Calculated properties

Q: What does DFT-HSE06 give for CaPdRuGe₂ in I4̄m2, No. 119?
A: The lowest optical phonon at the zone centre (negative if imaginary) is 146.2 cm⁻¹.

Q: What does DFT-r2SCAN give for BaSrCuZn in R3m, No. 160 (at the lattice parameters of BaSrPtZn)?
A: The resistivity times mean free path, ρλ (along c) is 22.44 10⁻¹⁶ Ω m².

Task: estimate the r2SCAN+D3(BJ)-ATM result for SrTaO3 in P4/mbm.
Answer: density of states within about 0.4 eV of the Fermi level 0.234 states/eV per atom

Q: What does MACE-MPA-0 (machine-learned potential) give for Co₂Ni₃Ag in P4/mmm, No. 123?
A: The highest zone-centre vibration of the computed cell is 252.1 cm⁻¹.

Q: What does EAM (force field) give for TaPd in P4/nmm, No. 129 (under biaxial strain of +3% in the (001) plane, other dimensions fixed) (remark: doubtful: it relaxed to a cell whose proportions differ from the given one's by over 8%)?
A: The lowest optical phonon at the zone centre (negative if imaginary) is 102.7 cm⁻¹.

Task: estimate the r2SCAN+D3(BJ) result for AlSnSe₃ in P3̄1m, No. 162 (remark: doubtful).
Answer: hole mass (harmonic mean over directions) 0.742 m_e

In the lab, unstrained AgCl (Fm-3m) shows a static permittivity of 12.3 (at 2 MHz).
Q: What does DFT-r2SCAN give for rocksalt silver chloride (+0.8% [111] uniaxial strain)?
A: The static dielectric constant is 11.0.

Q: What does DFT-r2SCAN give for In₇P₂As₃Sb₂ in R3m, No. 160 (-1.5% [11̄00] uniaxial strain)?
A: The lattice constant a is 4.327 Å, the lattice constant c is 75.28 Å, the density is 5.389 g/cm³, the mean distance to the nearest neighbour is 2.631 Å, the shortest distance from P to its first shell of neighbours is 2.565 Å and the longest distance from P to its first shell of neighbours is 2.631 Å.

Q: What does DFT-r2SCAN give for CsZnI₃ in Cmc2₁, No. 36 (remark: doubtful)?
A: The hole mass (harmonic mean over directions) is 0.983 m_e.

Task: estimate the DFT-PBEsol result for zinc-blende CdSe in F-43m (-1% biaxial strain in the (110) plane).
Answer: energy relative to the unstrained cell 1.571 meV/atom and mean in-plane stress, positive in tension -0.761 GPa

Q: What does DFT-PBEsol give for Cd₄Pb₂SSe₅ in P3m1, No. 156?
A: The volume is 30.3 Å³/atom.

Q: What does PET-OMat-S+D3(BJ) (machine-learned potential) give for Sc₄In₃N₇ in R3m, No. 160 (-1.5% [0001] uniaxial strain)?
A: The energy relative to the unstrained cell is 2.645 meV/atom and the uniaxial stress, positive in tension is -4.733 GPa.